Calculated properties

At the r2SCAN meta-GGA level, orthorhombic MnPd₄H in No. 65 shows an enthalpy of formation of -0.28 eV/atom. According to r2SCAN meta-GGA, MnCoGa4 in P4/mmm has an enthalpy of formation of -0.16 eV/atom. At the r2SCAN meta-GGA level, SnGeSi2 in Cmcm shows an enthalpy of formation of 0.08 eV/atom. According to r²SCAN+rVV10, hexagonal NbMoMn₃P₅ in No. 187 has an enthalpy of formation of -0.70 eV/atom.